Simulation summary

| crystal | symmetry | case | functional | remark | result | lab value |
|---|---|---|---|---|---|---|
| the gas-phase abstraction Pt(CH3)2(CO)2 + H → Pt(CH2)(CH3)(CO)2 + H2 | - | - | ωB97X-D3(BJ) | - | Δ_rS(298 K, 1 bar) 15.2 J/(mol K); ZPE contribution to the enthalpy of reaction -7.9 kJ mol⁻¹ | - |
| a vacancy of S beside a vacancy of S in the same plane in free-standing monolayer 1T-PtS2 | - | - | HSE06 | not checked against measurements | binding energy E_b (neutral defects, energy cost of separating the pair) -0.02 eV | - |
| gaseous Li(iPrCp) | - | - | PBE0-D3(BJ) | - | dipole moment 3.64 D; energy of the highest occupied molecular orbital -5.78 eV; calculated HOMO-LUMO energy gap 5.01 eV; ZPE 443.9 kJ mol⁻¹; S°_298 379 J/(mol K); harmonic ν̃ of the most intense IR band 779 cm-1 | - |
| bare Si(100), with buckled dimers (p(2×2)) | - | reaction AlMe2(OiPr) → AlMe(OiPr)* + Me* (dissociative adsorption), 1.18 nm² cell | HSE06-D3(BJ)//r2SCAN+rVV10 | not checked against measurements | adsorption energy prior to reaction, negative for binding -2.98 eV; reaction energy ΔE, separated reactants → product -3.62 eV; ΔE_rxn from the separated reactants to the product, at the most favourable site found -3.70 eV | - |
| SiH adsorbed on Mo/Si-terminated tetragonal MoSi2(110) | - | - | optB88-vdW//rev-vdW-DF2 | the same calculation in rev-vdW-DF2 missed its lab check | formation energy relative to SiH4(g) and H2(g) -0.62 eV | - |
| the aqueous oxidation of the Si-H bond of Si(SiH3)(CH3)(OH)-H (a cluster model of silicon with carbon) by H2O2 | - | 3 further explicit waters, etchant at 1 mol/L, an alternative to the lowest path found, one-step oxidation | PBE0-D3(BJ)/SMD//B3LYP-D4 | this method missed its lab check | overall free-energy barrier ΔG‡ (25 °C, largest climb from the reactants or any earlier minimum) 126.3 kJ mol⁻¹ | - |
| aqueous reaction H3PO4 + H10O7Si5 (SMILES O[Si]1(O)O[SiH2]O[SiH2]O[SiH2]O[SiH2]O1) → Si(OH)2(OP(O)(OH)2)(OSiH2OSiH2OSiH2OSiH2OH) | - | undissociated molecules at 1 mol/L in pure water, no explicit solvent | r2SCAN-D4/SMD//B3LYP-D4 | checked against only a few measurements | free energy of reaction ΔG_r (T = 25 °C) 14.8 kJ mol⁻¹ | - |
| 4H-SiC | - | cadmium atom occupying a silicon lattice site, in its lowest form at each charge | r2SCAN | not checked against measurements | defect relaxation volume for q = 0 10.3 Å3; formation energy sensitivity to equibiaxial tensile strain in the (001) plane for the defect with charge 0, ∂E_form/∂ε -199 meV/%; strain coefficient of the formation energy for uniaxial stress along [100], tension positive, charge state q = 0 -80 meV/% | - |
| intermediate structure of antiparallel bilayer SnS2 halfway between its AbC-AcB and AbC-BaC states | - | at -2% biaxial strain, sites lettered from the bottom, anions in capitals | rev-vdW-DF2 | not checked against measurements; sensitive to the choice of valence shells | stacking energy ΔE_stack relative to the AbC AcB registry 16.68 meV per unit cell; interlayer separation measured between the facing planes of atoms 3.110 angstrom | - |
| the first transition state in the aqueous cleavage of the Hf-O bond of Hf(OH)3-OZr(OH)3 (a cluster model of doped or mixed HfO2) by F⁻ | - | 3 further explicit waters, etchant at 1 mol/L, a path on which the metal first binds the new group; at this point: Hf-F forms | B3LYP-D4/C-PCM | - | Hf-O bond distance (bond to the leaving group) 2.019 angstrom; imag. freq. (abs. value) 118 cm-1; hafnium–fluorine separation along the forming bond 3.046 angstrom; entering group–reaction centre–leaving group angle 75 deg | - |
| hydroxylated anatase TiO2(001), with 4.7 terminal OH per nm² | - | reaction O-H* + HfCl4 → O-HfCl3* + HCl (first ligand exchange), 1.28 nm² cell | rev-vdW-DF2//r2SCAN+rVV10 | not checked against measurements | adsorption energy prior to reaction, negative for binding -1.11 eV; E_rxn (separated products vs. separated reactants) -0.57 eV; reaction energy from separated reactants to adsorbed products, before desorption -0.86 eV; desorption energy of the gaseous product 0.30 eV | - |
| single Ir atom on a pristine graphene monolayer without a substrate | - | - | r2SCAN+rVV10 | not checked against measurements | trans-sheet penetration energy barrier measured from the as-landed position 6.99 eV | - |
| gas-phase dissociative ionization e⁻ + CH2=CMeCOOMe → CH3C(CH2)CO + OCH3⁺ (rearranged) + 2 e⁻ | - | parent molecule: methyl methacrylate | B2GP-PLYP-D3(BJ)//ωB97X-D3(BJ) | this method's mean absolute error is over its lab check's limit | 0 K thermochemical limit for the reaction 11.29 eV | - |
| gas-phase reaction SnF4 + NH3 → SnF3(NH2) + HF | - | - | ωB97M-V//PBE0-D3(BJ) | not checked against measurements | heat of reaction at 298 K (ΔH, negative if exothermic) 22.2 kJ mol⁻¹; reaction free energy at 298 K and 1 bar 16 kJ mol⁻¹; reaction free energy at 500 K and 1 bar 12 kJ mol⁻¹; reaction free energy at 700 K and 1 bar 7 kJ mol⁻¹ | - |
| wurtzite AlN co-doped with Ca (16.7% of cation sites) and Zr (16.7% of cation sites) | - | stress-free, one quasi-random Al32Ca8Zr8N48 cell | r2SCAN | not checked against measurements | lattice parameter a 3.310 angstrom; cell parameter c 5.161 angstrom | - |
| methylated a-SiO2 slab modeling SiOCH, bearing 2.8 Si-CH3 groups and 1.4 OH groups per nm² | - | reaction O-H* + Ru(EtCp)(NC4H4) → O-Ru(EtCp)* + pyrrole (Ru(EtCp)(NC4H4) = (ethylcyclopentadienyl)(pyrrolyl)ruthenium) at a full inhibitor layer of bis(dimethylamino)dimethylsilane (bound by SiMe2(NMe2)2 + H* → SiC4H12N* + C2H7N; 0.7 per nm²), 1.45 nm² cell | rev-vdW-DF2//r2SCAN+rVV10 | not checked against measurements; from a constrained structure, not a true saddle; one patch of a glass that a learned potential made; the slab may have a lower form; the true top may be higher | TS energy relative to separated reactants 0.59 eV; activation barrier from the adsorbed state 1.23 eV; E_TS(inhibited) − E_TS(uninhibited), each at its best site 0.43 eV | - |
| pristine ruthenium (0001) substrate | - | F atom (bonded to 3 Ru of the surface) of the adsorbed product of the step MoF6 → MoF5* + F*, coverage 0.99 per nm² | PBEsol ΔSCF on r2SCAN+rVV10 geometries | its lab check passed, but had no case like this; the product may have lower forms | F 1s XPS peak position on a Fermi-referenced binding-energy scale calibrated with one measured line 683.33 eV | - |
| aqueous oxidation of the Si-Si bond of SiH(OH)-Si on an edge of a ten-atom cage cut from silicon and capped with H, as on a (100) face (a cluster model of silicon) by peracetic acid | - | 3 further explicit waters, etchant at 1 mol/L, multistep oxidation | ωB97M-V/SMD//B3LYP-D4 | this method missed its lab check | relative electronic energy of the pre-reactive complex (separated reactants set to zero) -45.7 kJ mol⁻¹; electronic energy of the first transition state (Si–O bond formation with 3 hydrogen transfers) with respect to the isolated reactants 17.6 kJ mol⁻¹; electronic energy of the adduct intermediate relative to the separated reactants -26.4 kJ mol⁻¹; electronic energy of the second transition state relative to the separated reactants (2 Si-O bonds form, Si-Si breaks and O-O breaks) 19.6 kJ/mol; ΔE_elec of the product complex vs. separated reactants -556.0 kJ mol⁻¹ | - |
| TaSi2 (tantalum silicide) | No. 181 | (10-10) face, outer planes as cut: Ta/Si2/Si/Ta2 at depths of 0.0/0.7/1.3/2.1 Å | rev-vdW-DF2 | not checked against measurements | work function φ 4.10 eV | TaSi2 (P6222): work function = 4.71 eV (298 K) |
| MoO2Br2 + HCHO → Mo(HCOO)(OH)Br2 (addition, gas phase) | - | - | ωB97M-V//ωB97X-D3(BJ) | not checked against measurements | enthalpy change at 298 K from the separated reactants to the singlet activated complex of step 2 of 2 207.4 kJ mol⁻¹ | - |
| gas-phase reaction GaMe2F → GaMe2 + F | - | - | ωB97M-V//PBE0-D3(BJ) | not checked against measurements | bond dissociation enthalpy at 298 K 564.4 kJ mol⁻¹; reaction free energy at 298 K and 1 bar 525 kJ mol⁻¹; reaction free energy at 500 K and 1 bar 497 kJ mol⁻¹; reaction free energy at 700 K and 1 bar 470 kJ mol⁻¹ | - |
| an isolated pair of neutral He and Si atoms | - | lowest electronic state found, relative to the separate atoms | scalar-relativistic CCSD(T) | not checked against measurements | energy relative to the separated atoms at R = 1.2 Å 3.694 eV; energy relative to the separated atoms at R = 1.3 Å 2.511 eV; energy relative to the separated atoms at R = 1.4 Å 1.768 eV; energy relative to the separated atoms at R = 1.5 Å 1.281 eV; energy relative to the separated atoms at R = 1.6 Å 0.945 eV; energy relative to the separated atoms at R = 1.8 Å 0.522 eV | - |
| surface decomposition of CH3CH2CH3* to CH3CH2CH2* + H* on the Si termination of tetragonal-phase WSi2(112) | - | - | rev-vdW-DF2 | not checked against measurements | surface reaction energy ΔE, each adsorbate in its own cell -0.86 eV | - |
| Ir_6/β-Si3N4(10-10), NH2 density 4.5 nm⁻², NH density 4.5 nm⁻² | - | lowest form found, unreacted with the surface | rev-vdW-DF2 | the same calculation in r2SCAN+rVV10 missed its lab check; an atom lies within the surface; may include a change of the surface itself; rests on an intact structure that is metastable against reacting with the surface | cluster binding energy per atom vs. separated adatoms on the surface (positive = bound) 2.36 eV; E_detach (one atom to an isolated adatom) 3.22 eV | - |
| sinoite (Si2N2O) | - | silicon vacancy, charge -1, spin 1/2, about C1 symmetry, nucleus: Si with 2 O at 1.66 to 1.81 Å and 3 N at 1.81 to 2.01 Å, part of the defect, 3.55 Å from the atom with the most spin | r2SCAN on HSE06 geometries | this charge is never the stable one | atomic spin population (Voronoi partitioning) 0.000 electrons | - |
| a-In–Ga–Zn–O with cation ratio In:Ga:Zn = 3:1:1 | - | Ga atom (bonded to 4 O; to 5 O without the defect; 3.86 Å from the defect) at interstitial H (charge +1; as a hydroxyl; nearest metals Ga at 2.6 Å, In at 2.6 Å, In at 2.6 Å, In at 3.0 Å and Zn at 3.2 Å) | r2SCAN | not checked against measurements; a learned potential made the glass; without the cell's charged background, about 0.2 eV higher per unit of positive charge; with the core hole its sign may differ | initial-state chemical shift of the Ga 1s binding energy from its mean in the defect-free film 0.23 eV; initial-state ΔBE(Ga 1s) vs. the same atom without the defect 0.12 eV | - |
| monoclinic ZrO2 | P21/c | interstitial F next to interstitial H, charge +1, C1 symmetry, atom: the defect's H, with 1 O and 1 Zr as neighbours | r2SCAN | - | on-site force constant along the stiffest axis (all other atoms fixed) 44.9 eV/Å²; on-site force constant along the intermediate principal axis (all other atoms fixed) 2.67 eV/Å²; self-force constant along the softest principal axis with the rest of the lattice frozen 2.19 eV/Å²; E_ZP(H) − E_ZP(D) in the harmonic approximation 90 meV | - |
| gaseous RhCl2Br⁻ | - | quartet, anion of: bromodichlororhodium | PBE0-D3(BJ)//ωB97X-D3(BJ) | a ground state's spin is unsure | doublet–quartet electronic energy gap (E_D − E_Q) 0.08 eV | - |
| HfZrO4 | Pc | vacancy of O, polar orthorhombic phase, Hf and Zr in alternate (001) planes, charge -1, spin 1/2, on the O site with 2 Hf and 2 Zr at a mean 2.19 Å, about C1 symmetry, nucleus: Hf with 6 O at 2.04 to 2.23 Å, 3.39 Å from the atom with the most spin | PBEsol on HSE06 geometries | hardly checked against measurements for such a metal; the isotropic part lacks core polarization | isotropic hyperfine coupling constant of ¹⁷⁷Hf 45.1 MHz; ¹⁷⁷Hf dipolar HFC A_dip (A∥ = A_iso + 2A_dip) 4.13 MHz | - |
| gas-phase reaction ZrCp(NMe2)3 → ZrCpH(NMe2)2 + MeN=CH2 | - | - | transition-state theory on r2SCAN-D4//PBE0-D3(BJ) | not checked against measurements | log10(k∞/s⁻¹) at 200 °C -8.2; log10(k∞/s⁻¹) at 300 °C -4.5; log10(k∞/s⁻¹) at 400 °C -1.9 | - |
| the aqueous cleavage of the Si-H bond of Si(OSiH3)3-H (a cluster model of silicon's native oxide) by HF | - | 3 further explicit waters, etchant at 1 mol/L, associative path | B3LYP-D4/C-PCM | this method missed its lab check | ΔG at 25 °C from the lower to the upper of the two points defining the ωB97M-V barrier 101.0 kJ mol⁻¹ | - |
| P42/nmc tetragonal HfO2, Ba on 3.12% of cation sites, compensating O vacancies on 1.56% of O sites | - | clamped to the polar phase's (001) plane at 0% biaxial strain, in its own lowest orientation, one quasi-random Hf31BaO63 cell | r2SCAN+rVV10 | not checked against measurements; the tetragonal cell is distorted, and is tetragonal only on average | smallest pseudocubic lattice constant 5.019 angstrom; length of the middle pseudocubic axis 5.102 angstrom; longest pseudocubic lattice constant 5.253 angstrom | - |